| Compound | Space group | Theory | Remark | Result |
|---|---|---|---|---|
| Hf2Ni3Si4 | Cmce | r2SCAN | - | free-carrier plasma energy without interband screening 3.19 eV; smallest principal value of unscreened ħω_p 2.41 eV; position of the lowest plasmon resonance 20.20 eV; solar absorptance of an opaque sample 47 %; light transmittance τ$_v$ of a 10 nm layer 26 %; hyperbolic spectral bandwidth Δ(ħω) 0.00 eV |
| Rb1 S2 Tb1 | R$\bar{3}$m | r2SCAN+rVV10 | 4f levels left out | theoretical E$_g$ (direct) 3.21 eV |
| C16H14O4S | P-1 | r2SCAN+rVV10 | - | m*$_h$ (6° off [01$\bar{1}$]) 2.8 m_e; m*$_h$ (14° off [011]) 34 m_e |
| Cr1 Mn2 Ni9 | P4/mmm | r2SCAN | - | resistivity × MFP, worst axis 17.6 ×10⁻¹⁶ Ω m²; spin polarization of the current 9 % |